DFT results

gas-phase elimination of N,N'-dimethylacetamidine from Rh(Me-amd)(CO)2 + HBr, forming RhBr(CO)2, HMe-amd: N,N'-dimethylacetamidine, Me-amd: N,N'-dimethylacetamidinate | ωB97X-D3(BJ) | reacting Rh-N bond length in reactant 1 2.07 Å | Rh-N Mayer BO (reacting bond, reactant 1) 0.93 | q_Hirshfeld(Rh) in the first reactant 0.22 e | length of the hydrogen–bromine bond that reacts in the second reactant 1.42 Å | Mayer bond order of the reacting H-Br bond in the second reactant 0.99
homogeneous gas-phase ligand metathesis RhH(CO)4 + SiH3N(CH3)2 → Rh(N(CH3)2)(CO)4 + SiH4 | ωB97X-D3(BJ) | Rh-N distance (new bond, first product) 2.07 Å | Mayer bond order (MBO) of the newly formed Rh–N bond in the first product 0.83 | partial atomic charge (Hirshfeld) on Rh in product 1 0.25 e | length of the new silicon–hydrogen bond in the second reaction product 1.48 Å | Si–H Mayer bond order in the second product (new bond) 0.96 | Hirshfeld partial charge q(Si) in the second product 0.29 e
protonolysis reaction RhCl3 + HN(CH3)2 → Rh(N(CH3)2)Cl2 + HCl in the gas phase | ωB97X-D3(BJ) (remark: a ground state's spin is unsure) | Rh-N distance (new bond, first product) 1.86 Å | Mayer bond order (MBO) of the newly formed Rh–N bond in the first product 1.03 | partial atomic charge (Hirshfeld) on Rh in product 1 0.41 e